{"compound": "vanadyl arsenate", "space_group": "P1̄, no. 2", "system": "+2% biaxial strain in the (001) plane", "method": "r2SCANh", "calculated E_g [eV]": 2.38}
{"compound": "In3AlAs4", "space_group": "R3m", "system": "-1.6% biaxial strain in the (0001) plane", "method": "PBEsol", "strain energy [meV atom⁻¹]": 5.490, "average in-plane stress (tensile positive) [GPa]": -2.076}
{"compound": "Fe6BP", "space_group": "C2", "method": "PBE", "net spin moment [μB/atom]": 1.48}
{"compound": "ordered HgS₀.₅Te₀.₅", "space_group": "P4̄m2, no. 115", "method": "LDA", "wavenumber of the lowest-lying optical phonon at the Brillouin zone centre (negative if imaginary) [cm-1]": 17.59}